[r²SCAN] CuNb2Sb3 (space group P-4m2), -0.75% [001] uniaxial strain: density of states N(E) averaged over approximately EF ± 0.2 eV = 0.530 states/eV per atom, elastic strain energy = 0.586 meV/atom, tension-positive uniaxial stress = -1.419 GPa
[PBEsol] Cu2SnTe3 (space group Imm2), +1.6% biaxial strain parallel to (001), zero out-of-plane strain: density of states N(E) averaged over approximately EF ± 0.2 eV = 0.168 states/eV per atom, elastic strain energy = 5.112 meV/atom, avg. in-plane stress (+ = tension) = 1.749 GPa
[WC] Lu2N (space group P-3m1), same cell size and shape as Y2N: density of states N(E) averaged over approximately EF ± 0.2 eV = 0.954 states/eV per atom, avg. Fermi velocity vF = 2.917 10⁵ m/s
[WC] WFe2Ni (space group P4/mmm), at a pressure of 2.5 GPa: density of states N(E) averaged over approximately EF ± 0.2 eV = 0.735 states/eV per atom, avg. Fermi velocity vF = 2.842 10⁵ m/s, near-EF spin polarization = -46.57 %, maximum local spin moment = 1.096 Bohr magnetons
[TPSS] SnHf3CGe3 (space group P3m1), same cell size and shape as SnPb3CGe3: density of states N(E) averaged over approximately EF ± 0.2 eV = 0.269 states/eV per atom
[HSEsol] LiO8 (space group C2), -2.4% biaxial strain parallel to (001), zero out-of-plane strain (remark: doubtful: the k-mesh, or the interpolation on it, may be too coarse): density of states N(E) averaged over approximately EF ± 0.2 eV = 0.179 states/eV per atom
[HSE06] TaRuPt4 (space group F-43m): density of states N(E) averaged over approximately EF ± 0.2 eV = 0.422 states/eV per atom, near-EF spin polarization = -31.02 %, maximum local spin moment = 2.034 Bohr magnetons
[r²SCAN] La2NiCu (space group Amm2): density of states N(E) averaged over approximately EF ± 0.2 eV = 0.936 states/eV per atom, avg. Fermi velocity vF = 3.331 10⁵ m/s
[SOGGA] PbSn (space group R-3m), under uniaxial strain of -3% in the [1-100] direction, other dimensions fixed: density of states N(E) averaged over approximately EF ± 0.2 eV = 0.182 states/eV per atom
[HISS] Ru2Al (space group P-3m1), on the lattice of Cu2Al: density of states N(E) averaged over approximately EF ± 0.2 eV = 0.090 states/eV per atom, near-EF spin polarization = -15.28 %, maximum local spin moment = 1.645 Bohr magnetons
[optB86b-vdW] CaIrZn (space group Imma): density of states N(E) averaged over approximately EF ± 0.2 eV = 0.714 states/eV per atom
[HSE06] Ta2GaB (space group R3m): density of states N(E) averaged over approximately EF ± 0.2 eV = 0.251 states/eV per atom, avg. Fermi velocity vF = 5.981 10⁵ m/s
[MGGAC] LiBaTlSb2 (space group I-4m2): density of states N(E) averaged over approximately EF ± 0.2 eV = 0.181 states/eV per atom
[TM] WMoRu3Ag3 (space group Amm2): density of states N(E) averaged over approximately EF ± 0.2 eV = 0.656 states/eV per atom
[PBEsol] MoVRuC (space group P-3m1): density of states N(E) averaged over approximately EF ± 0.2 eV = 0.709 states/eV per atom, arithmetic mean of the Voigt and Reuss shear moduli = 117.5 GPa, modulus of elasticity (Hill average) = 309.0 GPa, C11 = 442.6 GPa, C12 = 145.6 GPa, C13 = 208.4 GPa
[HISS+SOC] Ti2VMoN2 (space group Imm2), -1% uniaxial strain along [001]: density of states N(E) averaged over approximately EF ± 0.2 eV = 0.379 states/eV per atom
[r²SCAN] BaAl2PtAu (space group I4mm): density of states N(E) averaged over approximately EF ± 0.2 eV = 0.538 states/eV per atom, isotropically averaged Drude plasma energy = 5.237 eV, ωp (basal plane) = 6.003 eV, c-axis Drude plasma frequency = 3.192 eV, mean ρ0 × λ over crystal directions = 12.72 10⁻¹⁶ Ω m², ρλ perpendicular to the c-axis = 9.712 10⁻¹⁶ Ω m²
[PBEsol] Zr2ZnGa (space group P4/mmm), same cell size and shape as Zr2ZnAl: density of states N(E) averaged over approximately EF ± 0.2 eV = 0.751 states/eV per atom, avg. Fermi velocity vF = 3.500 10⁵ m/s, isotropically averaged Drude plasma energy = 4.492 eV, ωp (basal plane) = 5.062 eV, c-axis Drude plasma frequency = 3.047 eV, mean ρ0 × λ over crystal directions = 11.20 10⁻¹⁶ Ω m²
[r²SCAN+rVV10] TaS2 (tantalum disulphide) (space group R-3m): density of states N(E) averaged over approximately EF ± 0.2 eV = 0.511 states/eV per atom, avg. Fermi velocity vF = 5.224 10⁵ m/s
[LAK] AlB3N3Sb (space group Cm): density of states N(E) averaged over approximately EF ± 0.2 eV = 0.091 states/eV per atom
[LDA] NiP (nickel monophosphide) (space group Cmcm): density of states N(E) averaged over approximately EF ± 0.2 eV = 0.440 states/eV per atom, avg. Fermi velocity vF = 5.998 10⁵ m/s
[LDA] Y2In2S (space group R-3m), biaxially strained by -1% in the (0001) plane: density of states N(E) averaged over approximately EF ± 0.2 eV = 0.631 states/eV per atom
[GAM] CaN2 (calcium pernitride) (space group I4/mmm), same cell size and shape as SrN2: density of states N(E) averaged over approximately EF ± 0.2 eV = 0.551 states/eV per atom, avg. Fermi velocity vF = 4.493 10⁵ m/s, isotropically averaged Drude plasma energy = 4.471 eV, ωp (basal plane) = 3.693 eV, c-axis Drude plasma frequency = 5.718 eV, mean ρ0 × λ over crystal directions = 12.42 10⁻¹⁶ Ω m²
[revTPSS] Heusler MnCo2Sb: density of states N(E) averaged over approximately EF ± 0.2 eV = 0.215 states/eV per atom, avg. Fermi velocity vF = 7.475 10⁵ m/s, near-EF spin polarization = 98.17 %, maximum local spin moment = 3.444 Bohr magnetons